Calculated properties

When BCl [P4_2/nmc] (under an applied pressure of 1.5 GPa) is calculated with HSE06+D3, the calculated smallest direct gap is 4.213 eV.
We ran DFT-HSE06 on In3Al2AsSb4 [R3m] (remark: doubtful: the gap is so narrow that the bands may be inverted) and found that its directional harmonic mean hole mass ⟨1/mh*⟩⁻¹ is 0.104 m_e.